Calculated properties

tin(II) tungstate (space group #109) by r²SCAN (remark: doubtful: the cell and its end members may not have kept one structure) → ΔH_mix relative to SnO2 (P42/mnm) and WO2 (P42/mnm) 142.6 meV per atom
tin tungsten oxide (Sn3WO8) (space group #71) by LDA (remark: doubtful: it includes the strain energy of another functional's geometry) → ΔH_mix relative to SnO2 (P42/mnm) and WO2 (P42/mnm) 63.79 meV per atom